Calculated properties

We ran a mean-field microkinetic model on r²SCAN+rVV10//rev-vdW-DF2 (worse than guessing on published processes) on thermal ALD of MoSi2 on the Si-terminated MoSi2(112) surface of the tetragonal phase, with Mo(N(CH3)2)4 as the first and SiH4 as the second reactant (doses: 10 Pa for 2 s then 100 Pa for 10 s, with 5 s purges) (remark: this model missed its lab check; growth from the precursor alone may be false; the model has no sink for the precursor's carbon, so any that stays limits growth; self-limited growth) and found that its net Mo loading per cycle at T = 200 °C is 1.6 atoms/nm² and its net Si loading per cycle at T = 200 °C is 2.9 atoms/nm².